First-principles data

monoclinic ZrO₂ (P2₁/c), (Ge_{Zr}–Si_{Zr}) defect complex, charge state -1, total spin 1/2, approximate point group C1 by HSE06 hybrid DFT (remark: this charge is never the stable one) → spin population summed over all Ge atoms 0.48 electrons, spin population summed over all O atoms 0.48 electrons, spin population summed over all Si atoms 0.00 electrons, spin population summed over all Zr atoms 0.04 electrons